DFT results

At the DFT-r2SCAN level, substitutional Si on the P site (Si_P) (site 1 of 2) in triclinic AgMnPO4 [#2] (1 in 4) (remark: doubtful) shows a substitutional energy of -0.42 eV. According to DFT-PBEsol, substitutional Ag on the Fe site (Ag_Fe) in tetragonal FeAl2O4 [#141] (1 in 4) has a substitutional energy of 1.14 eV. At the DFT-r2SCAN level, substitutional Sn on the Sb site (Sn_Sb) (next to 1 Al and 3 Ga) in rhombohedral InGa2Al2Sb5 [#160] (1 in 20) shows a substitutional energy of 0.93 eV. According to DFT (LDA), Te substituting for S (next to 3 Mo) in MoVS4 [P-6m2] (1 in 16) (remark: doubtful: it includes the strain energy of another functional's geometry) has a substitutional energy of 1.67 eV. According to r2SCAN+D3(BJ), O substituting for N in h-ScN [P63/mmc] (1 in 16) has a substitutional energy of -2.62 eV. According to r2SCAN+D3(BJ), Bi substituting for S in SnPtSSe3 [P3m1] (1 in 4) has a substitutional energy of 1.86 eV. According to DFT-PBEsol, substitutional Li on the Ni site (Li_Ni) in rutile-type NiF2 (1 in 8) (remark: not the ground state; doubtful) has a substitutional energy of -2.97 eV. According to DFT-PBE, substitutional Pb on the Ca site (Pb_Ca) in orthorhombic Ca2NiH4 [#65] (1 in 8) (remark: doubtful: it includes the strain energy of another functional's geometry) has a substitutional energy of 1.30 eV.